DFT results

Calculations on the (10-10) surface of Nb2Co3Al (P63/mmc) (12.6 Å film) with r2SCAN meta-GGA yield a mean distance to the nearest neighbour of 2.420 Å, a distance between the film's outermost nuclei of 11.31 Å and a shortest distance between two atoms of 2.163 Å. Calculations on a (110) film of Hf2RhZn (about 9 Å thick, with Ir for the outermost Rh) with DFT (PBEsol) yield a mean distance to the nearest neighbour of 2.739 Å, a height between the outermost atoms of 7.240 Å and a distance from a replaced site to the nearest atom of the rest of the film of 2.634 Å. With r2SCAN meta-GGA, we obtain for the (110) surface plane of TaMo3 (Fm-3m, no. 225) (11.2 Å slab) a mean distance to the nearest neighbour of 2.694 Å, a distance between the film's outermost nuclei of 8.955 Å and a shortest distance between two atoms of 2.638 Å. With HSE06 hybrid DFT, we obtain for the (010) surface plane of K4ThO4 (C2/m, no. 12) (5.6 Å slab) a mean distance to the nearest neighbour of 2.361 Å, a distance between the film's outermost nuclei of 4.225 Å and a shortest distance between two atoms of 2.088 Å. With r2SCAN meta-GGA, we obtain for the (100) surface of Hf6MoAl (I4/mmm) (4.5 Å film) a mean distance to the nearest neighbour of 2.783 Å, a distance between the film's outermost nuclei of 2.736 Å and a shortest distance between two atoms of 2.617 Å. With r2SCAN meta-GGA, we obtain for the (100) surface plane of Zr4TiIn3 (I4/mmm, no. 139) (8.7 Å slab) a mean distance to the nearest neighbour of 3.005 Å, a distance between the film's outermost nuclei of 6.796 Å and a shortest distance between two atoms of 2.900 Å. Calculations on a (010) film of TaW2Mo (about 11 Å thick (on the ordered crystal's own axes), with Ti for the outermost Mo) with DFT (PBEsol) yield a mean distance to the nearest neighbour of 2.700 Å, a height between the outermost atoms of 8.996 Å and a distance from a replaced site to the nearest atom of the rest of the film of 2.709 Å. Calculations on the (100) surface plane of Hf2Zr2CN (Cmmm, no. 65) (11.3 Å slab) with r2SCAN meta-GGA yield a mean distance to the nearest neighbour of 2.235 Å, a distance between the film's outermost nuclei of 10.39 Å and a shortest distance between two atoms of 2.174 Å. With HSE06 hybrid DFT, we obtain for the (11-20) surface plane of ThCu2P2 (P-3m1, no. 164) (5.9 Å slab) a mean distance to the nearest neighbour of 2.438 Å, a distance between the film's outermost nuclei of 4.124 Å and a shortest distance between two atoms of 2.328 Å. Calculations on the (001) surface plane of TiNiP (Pnma, no. 62) (6.9 Å slab) with r2SCAN meta-GGA yield a mean distance to the nearest neighbour of 2.327 Å, a distance between the film's outermost nuclei of 5.677 Å and a shortest distance between two atoms of 2.199 Å. With DFT (PBEsol), we obtain for a slab model of the (110) surface of Sr2PdAg (approximately 13 Å thick, with Au on the outermost Ag sites) a mean distance to the nearest neighbour of 3.109 Å, a height between the outermost atoms of 10.83 Å and a distance from a replaced site to the nearest atom of the rest of the film of 3.078 Å. Calculations on the (100) surface plane of AgAl3 (P4/nmm, no. 129) (5.7 Å slab) with r2SCAN meta-GGA yield a mean distance to the nearest neighbour of 2.705 Å, a distance between the film's outermost nuclei of 4.723 Å and a shortest distance between two atoms of 2.669 Å.